formula	symmetry	case	theory	remark	result
rutile ruthenium dioxide	-	Ge atom occupying a Ru lattice site (GeRu), on 1 of 8 sublattice sites	r2SCAN+D3(BJ)-ATM	-	substitution energy -1.38 eV
BiTaO4	P-1	Mo substituting for Bi (site 2 of 2), 1 in 4	WC	doubtful: it includes the strain energy of another functional's geometry	substitution energy 0.68 eV
Ba2AuN2	P-1	neutral Ba vacancy, 30-atom cell	PBEsol	-	density of states within about 0.4 eV of the Fermi level 0.550 states/eV per atom
platinum ditelluride (PtTe2)	#12	Nb atom occupying a Pt lattice site (NbPt), on 1 of 12 sublattice sites	rVV10	-	density of states within about 0.4 eV of the Fermi level 0.407 states/eV per atom
titanium disilicide (TiSi2)	#153	-	r2SCAN	-	lattice constant a 4.708 Å; lattice constant c 6.557 Å
Zr2TiSiO8	#35	neutral Zr vacancy (VZr) (site 2 of 2), supercell of 48 atoms	r2SCAN+D3(BJ)	-	net spin moment of the cell 4 μB; largest spin moment on one atom 0.694 μB
BeZn3Se4	#121	(100) face, 13.8-Å-thick slab	HSE06	-	electron affinity 4.70 eV
Ge7C	#44	neutral interstitial Cu atom (Cu_i), 32-atom cell, C-rich growth conditions	r2SCAN	-	formation energy 1.10 eV
NiAs-type cobalt(II) sulfide	-	(10-10) face, 14.3-Å-thick slab	PBEsol	-	density of states within about 0.2 eV of the Fermi level 0.806 states/eV per atom
Ru4Ni	#71	(001) face, 13.1-Å-thick slab	PBEsol	-	density of states within about 0.2 eV of the Fermi level 1.119 states/eV per atom
Ti3Ru4Al	#139	(100) face, 6.4-Å-thick slab	r2SCAN	-	mean distance to the nearest neighbour 2.558 Å; distance between the film's outermost nuclei 4.350 Å; shortest distance between two atoms 2.534 Å
Ag3Cu7	#123	(110) face, 6.0-Å-thick slab	HSE12s	doubtful: it includes the strain energy of another functional's geometry	surface energy 1.06 J/m²
Hf5S7Se3	Cm	sheet, 2 layers	PBEsol	-	electron affinity 5.24 eV
YScCu2	#123	(110) face, 4.7-Å-thick slab	r2SCAN	-	mean distance to the nearest neighbour 2.600 Å; distance between the film's outermost nuclei 2.628 Å; shortest distance between two atoms 2.536 Å
thallium carbonate (Tl2CO3)	#12	neutral Tl vacancy (VTl) (4-fold site), supercell of 36 atoms	mTASK	-	net spin moment of the cell 0.999 μB; largest spin moment on one atom 0.325 μB
Sc5In3N8	Pmmm	neutral N vacancy (site 3 of 4), 32-atom cell, from the pure elements	r2SCAN	-	formation energy 3.17 eV
V8Ir	#139	(110) face, 12.6-Å-thick slab	r2SCAN	-	work function 4.85 eV
La2NiCuSi4	Amm2	neutral Si-on-Ni antisite, 32-atom cell	PBEsol	-	density of states within about 0.4 eV of the Fermi level 0.309 states/eV per atom
SrMg6AlIn	#99	-	r2SCAN+SOC	doubtful: it includes the strain energy of another functional's geometry	energy of mixing from SrMg6Al2 and SrMg6In2 in the P4/mmm structure -0.791 meV/atom
SrCu2O2	I41/amd	S substituting for O, 1 in 20	PBEsol	-	substitution energy 1.68 eV
Ag2CdSnTeS2Se	Cm	-	TASK	-	onset of strong absorption (10 per μm) 2.285 eV; reflectance at 589 nm 21.45 %; refractive index at 589 nm 2.674; extinction coefficient at 589 nm 0.346; refractive index at 193 nm 2.278; extinction coefficient at 193 nm 1.290
Nb2V3Al	R-3m	neutral Al-on-Nb antisite, 24-atom cell, from the pure elements	vdW-DF2	-	formation energy 0.42 eV
CuHg2GaTe2S2	#5	-	SevenNet-0 (machine-learned potential)	-	volume 27.4 Å³ per atom
IrPt5Pd4Si5	#5	short dopant–dopant distance	OFR2	-	density of states within about 0.4 eV of the Fermi level 0.332 states/eV per atom